{"formula": "CsEu(SO4)2", "sg": "P-3", "xc": "r2SCAN", "nearest-neighbour S–O distance [angstrom]": 1.45, "nearest-neighbour Eu–O distance [angstrom]": 2.30, "nearest-neighbour Cs–O distance [angstrom]": 3.26}
{"formula": "NaHgCdF6", "sg": "Pc", "xc": "r2SCAN", "nearest-neighbour Hg–F distance [angstrom]": 2.07, "nearest-neighbour Cd–F distance [angstrom]": 2.19, "nearest-neighbour Na–F distance [angstrom]": 2.25}